PtGeAs (space group No. 61) by r2SCAN => energy spacing of the two uppermost valence bands 0.36 eV
Rb$_{3}$Li$_{2}$GaMo$_{4}$O$_{16}$ (space group No. 122) by r2SCAN => in-plane (ab) electron effective mass 3.6 mₑ, effective mass of electrons along the crystallographic c axis 2.1 mₑ
C$_{5}$H$_{11}$Cl$_{2}$O$_{3}$V (space group No. 2) by r2SCAN+rVV10 => DOS effective mass m$_{d}$* of the conduction band 12 mₑ, effective conduction band density of states (300 K) 1.1e+21 per cm³, CB1–CB2 separation 0.11 eV, m$_{h}$ 16 mₑ, valence band DOS mass 16 mₑ, effective DOS N$_{v}$ (T = 300 K) 1.5e+21 per cm³
YGa$_{2}$BO$_{6}$ (space group No. 15) by r2SCAN => effective mass of electrons 0.48 mₑ
ThU$_{4}$O$_{10}$ (space group No. 5) by r2SCAN+U => effective DOS N$_{v}$ (T = 300 K) 2e+20 per cm³, ΔE to next VB (same spin) 0.02 eV, ΔE to VB top of opposite spin 2.60 eV
Sr$_{2}$ScTiO$_{6}$ (space group No. 12) by r2SCAN => average Sr Bader charge 1.63 e, average Sc Bader charge 2.07 e, average Ti Bader charge 2.35 e, average O Bader charge -1.28 e
Nb$_{4}$Mo$_{3}$Ru (space group No. 47) by r2SCAN => shear modulus μ 94.5 GPa, E-modulus 249 GPa, Poisson coefficient 0.32, mass density 9.59 g/cm³, inverse volume compressibility 231 GPa, elastic anisotropy index Aᵁ 0.51
LaIr$_{2}$Ga$_{3}$ (space group No. 63) by r2SCAN => ε″ (interband, 0.5 eV) 37, ε″ (interband, 0.75 eV) 36, ε″ (interband, 1 eV) 39, ε″ (interband, 1.25 eV) 31, ε″ (interband, 1.5 eV) 25, ε″ (interband, 2 eV) 15
KAtBr$_{2}$ (space group No. 166) by r2SCAN shifted to the HSE06 gap+SOC => calculated optical absorption onset relative to E$_{g}$ 0.64 eV, threshold energy for direct absorption of 10 per micrometer 4.18 eV, direct absorption coefficient at 589 nm 0.00 per μm, ideal solar cell efficiency for a 0.5 μm thick absorber with direct absorption only 7.6 %
Y$_{2}$ScSe$_{4}$ (space group No. 74) by r2SCAN+rVV10 => electric field gradient V$_{zz}$ at Sc -1.23 ×10²¹ V/m², scandium electric field gradient (EFG) asymmetry parameter 0.06, absolute value of eQV_zz/h at the scandium nucleus 6.53 MHz, position of the highest-frequency peak in the scandium NQR spectrum 1.40 MHz
LiPr(CO3)2 (space group C2/c) by r2SCAN => hole effective mass along the a axis 2.2 mₑ, hole effective mass perpendicular to the ab plane 9.4 mₑ, m$_{h}$* along b 11 mₑ
ordered MgSe$_{0.5}$S$_{0.5}$ (space group No. 166) by r2SCAN => effective mass of electrons 0.34 mₑ
AgPtRhO$_{4}$ (space group No. 74) by r2SCAN shifted to the HSE06 gap => refractive index at 589 nm for light polarized along a 2.97, refractive index n$_{b}$ at 589 nm 3.10, n$_{c}$(589 nm) 3.03
MnGeTeO$_{6}$ (space group No. 149) by HSE06 => calculated minimum direct energy gap 3.32 eV, calculated energy gap including spin-orbit interaction 3.22 eV
SrMg$_{2}$AuGe (space group No. 107) by r2SCAN => ε″ (interband, 3 eV) 11, ε″ (interband, 5 eV) 4.9
CsK(BH$_{4}$)$_{2}$ (space group No. 166) by r2SCAN => effective mass of holes in the a–b plane 4.8 mₑ, hole effective mass along c 4.2 mₑ